First-principles data

When Co3Bi2P2 (No. 12) is calculated with MACE-MPA-0 (machine-learned potential), the minimum optical phonon frequency ω_min at the Γ point (imaginary modes negative) is 63.71 cm-1.